First-principles data

amorphous InGaZnO<sub>4</sub> containing one interstitial O<sub>2</sub> molecule, void-adjacent site whose q = 0 configuration is triplet O<sub>2</sub> bound end-on to Zn, O–Zn = 2.25 Å, distal O not metal-bound
functional: HSE06
remark: a learned potential made the glass; not checked against measurements, and a related check on crystals missed; one site in one model
effective correlation energy U: 0.40 eV